DFT results

formula	case	functional	remark	result
zinc blende AlN doped with 16.7% Dy on the cation sites	stress-free, one quasi-random Al40Dy8N48 cell	r²SCAN+rVV10	not checked against measurements	total energy difference with respect to the wurtzite phase 76.7 meV per formula unit
single-atom vacancy on body-centred cubic W(310)	ideal cut	PBEsol	not checked against measurements	formation energy relative to the bulk 0.29 eV
reaction of Ge(OH)3-NHGe(OH)3 (a model cluster for the oxidized germanium nitride surface) with H2O2 in water that breaks the Ge–N bond without O–O cleavage	3 further explicit waters, etchant at 1 mol/L, associative path	ωB97M-V/SMD//B3LYP-D4	this method missed its lab check; the change with temperature is unreliable	largest free energy barrier at 80 °C measured from the reactants or any preceding minimum 70.5 kJ mol⁻¹; log10(k_Eyring/s⁻¹) per bond at 80 °C with 1 mol/L etchant 2.4
low-density non-crystalline InGaZnO4 (mass density 5.24 g/cm³)	Ga atom (neighbours O at 1.89, 1.92 and 2.02 Å; H at 1.53 Å; nearest metal In at 3.04 Å; 1.53 Å from the defect) at interstitial H (charge -1; as H on metal; nearest metals Ga at 1.5 Å, Ga at 2.8 Å, Zn at 3.0 Å, Ga at 3.1 Å and Zn at 3.7 Å)	r2SCAN	such values missed their lab check; a learned potential made the glass; usually not the lowest form at this charge; the sign means little, as η is near 1	NQCC C_Q for Ga-71 -46.4 MHz; η (EFG) 0.92
SiH adsorbed on Mo(110)	-	rev-vdW-DF2	this method missed its lab check	E_form using SiH4 gas and H2 gas as references -1.50 eV
planar-constrained hexagonal h-AlN with 16.7% of the cations replaced by Gd	stress-free, one quasi-random Al40Gd8N48 cell	r²SCAN+rVV10	not checked against measurements	total energy difference with respect to the wurtzite phase 266.1 meV per formula unit
gaseous SnCl3(OSiH3)	name: trichloro(siloxo)tin	binary-encounter-Bethe (BEB) theory on Hartree-Fock orbitals with an ωB97M-V threshold	not checked against measurements	Maxwellian EII rate coefficient at kT_e = 2 eV 1.8e-16 m³/s; Maxwellian EII rate coefficient at kT_e = 3 eV 2.1e-15 m³/s; Maxwellian EII rate coefficient at kT_e = 5 eV 1.8e-14 m³/s; Maxwellian EII rate coefficient at kT_e = 10 eV 1.1e-13 m³/s
the gas-phase dissociation Sc(OMe)3⁻ → Sc(OMe)2 + OCH3⁻	-	ωB97M-V//ωB97X-D3(BJ)	not checked against measurements	E_diss at 0 K 3.56 eV